H₂S on the fully Si–H terminated Si(110) surface, coverage 0.80 per nm², intact
functional: CCSD(T)-corrected RPA+rSE//r²SCAN+rVV10
remark: not checked against measurements
adsorption energy, defined as E(adsorbate/surface) − E(surface) − E(free adsorbate): -0.15 eV

Ta(NtBu)(NEt2)3 adsorbed on β-Si3N4(0001) with 6.0 OH and 6.0 NH per nm², coverage 0.67 per nm², intact
functional: HSE06-D3//r²SCAN+rVV10
remark: not checked against measurements; the surface is metastable, as it has a lower form; at best metastable, as a reacted form is lower in r2SCAN+rVV10
adsorption energy, defined as E(adsorbate/surface) − E(surface) − E(free adsorbate): -1.27 eV